compound & symmetry & system & functional & result \\
\hline
calcium orthovanadate & C2/c & - & r2SCAN+U & mean atomic volume 12.8 Å³ per atom \\
ordered Mg0.5Cd0.5Cl2 & P2/m & temperature: 300 & HSE06+D3 & largest eigenvalue of the κ_l tensor at room temperature (HSE06 + BTE) 4.15 W m-1 K-1; Tr(κ_L)/3 of the isotope-pure crystal at room temperature from the phonon Boltzmann equation with HSE06 2.80 W m-1 K-1; relative contribution of four-phonon processes to the scattering of heat-carrying modes at room temperature, from the Boltzmann transport equation with HSE06 10.0 %; phonon MFP at 50% of cumulative κ_L at room temperature from the HSE06 Boltzmann transport equation 22.9 nm; κ_lat (a axis, 300 K, HSE06 BTE) 3.13 W m-1 K-1; lattice contribution to the thermal conductivity along b at room temperature (Boltzmann transport, HSE06 hybrid functional) 4.15 W m-1 K-1 \\